Simulation summary

Compound, Symmetry, measured, Functional, Result
antifluorite dimagnesium germanide, -, Debye temperature = 488 K, LDA, "speed of sound (longitudinal, polycrystalline) 6.193 km s⁻¹; vt (polycrystal) 3.883 km s⁻¹; θD from elastic constants 460.6 K"
ZrTiCu2, P4/mmm, -, MACE-MPA-0 (machine-learned potential), mean atomic volume 16.1 Å3/atom